First-principles data

Compound  Functional  Remark  Adatom adsorption energy at the lower step edge, referenced to the isolated atom (negative if bound) [eV]
a single Cr adatom at a B step (with a triangular microfacet) of Pt(111)  RPBE  the same calculation in r2SCAN+rVV10 missed its lab check on metal adatoms; the program warned about an electronic state  -3.632
isolated Au adatom at a close-packed step edge of Ta(110)  r²SCAN+rVV10  this method missed its lab check on metal adatoms; the slab's magnetism may be an artefact  -5.059